DFT results

* cyclo[CH2CH2CH2CH2CH] adsorbed on Sc/Si-terminated ScSi(010) (axes c < a < b): rev-vdW-DF2 (remark: this method missed its lab check; the program warned about an electronic state) formation energy with CH$_4$(g) and H$_2$(g) as reference states 3.18 eV
* an N dangling bond (backed by three Ga) near the interface of Si3N4 on the polar faces of GaN, 0.8 Å into the GaN from interface 2, the N face, (000-1), of GaN against Si3N4, total charge 0, reaction: N• + H2 → N-H + H: HISS (remark: one path at one site in one model; the released atom ends up bonded, not free; the reactants have a lower arrangement; not checked against measurements) forward activation energy 0.17 eV
* transition state of the gas-phase ligand exchange Cu(iPr-amd) + AlCl3 → CuCl + Al(iPr-amd)Cl2, singlet path, step 2 of 2; iPr-amd: N,N'-diisopropylacetamidinate: ωB97X-D3(BJ) Cu–N distance (bond broken in the reaction) 2.64 angstrom, Mayer bond order of the Cu–N bond broken in the reaction 0.04, Al–Cl distance (bond broken in the reaction) 2.28 angstrom, Mayer bond order of the Al–Cl bond broken in the reaction 0.69, copper–chlorine distance for the bond that the reaction forms 2.29 angstrom, Cu-Cl Mayer bond order (bond formed by the reaction) 0.53
* diamond cubic Si (Fd-3m), Se on Si's site, charge +1, spin 1/2, about Td symmetry, nucleus: Si with 4 Si at 2.35 to 2.36 Å, 3.71 Å from the atom with the most spin, mean of 12 alike: r2SCAN on HSE06 geometries spin density integrated over the atom's Voronoi cell 0.009 electrons
* gaseous WH2F3⁺, singlet, cation of: trifluorodihydridotungsten: ωB97X-D3(BJ) Hirshfeld charge on W 1.11 e, Hirshfeld charge on each H atom 0.03 e, Hirshfeld charge on each F atom -0.06 e
* H-terminated 4H-SiC(0001) (one H per surface Si), surface C atom (bonded to 3 Si, and to O of the adsorbate; 0.5 Å below the adsorbate-free surface's top heavy atom) beside adsorbed atomic O, adsorbed at a surface density of 1.02 × 10¹⁴ per cm²: PBEsol ΔSCF on r2SCAN+rVV10 geometries (remark: at best metastable, as a reacted form is lower; a bond of the surface opens) binding energy E$_b$ of the carbon 1s level with respect to the vacuum level of the surface without adsorbates (calibrated to one measured line) 289.57 eV, C 1s relative binding energy (substrate line set to zero) 1.41 eV
* cation-codoped polar orthorhombic HfO$_2$ containing In (6.25% of cation sites) and Ta (6.25% of cation sites), stress-free, one Hf$_{28}$In$_2$Ta$_2$O$_{64}$ SQS, monodomain, 1 = long axis, 3 = polarization direction with fluorite as the nonpolar reference: r2SCAN+rVV10 (remark: not checked against measurements) piezo coefficient d33 -2.1 pm/V, piezo coefficient d31 -3.4 pm/V, piezo coefficient d32 -1.6 pm/V, piezo coefficient d15 -2.7 pm/V, piezo coefficient d24 6.6 pm/V, d$_{33,f}$ with in-plane substrate clamping, along c -3.57 pm/V
* gaseous HfMeF, name: fluoro(methyl)hafnium: B2GP-PLYP-D3(BJ)//ωB97X-D3(BJ) (remark: not checked against measurements; the spin-orbit correction may lower a closed shell slightly too much) IE_v 7.11 eV, first adiabatic ionization energy 6.90 eV, vertical electron affinity 0.46 eV, EA_ad 0.54 eV